{"compound": "DyAlWO6", "space_group": "Pna2_1", "method": "r2SCAN meta-GGA", "volume [Å³/atom]": 11.0}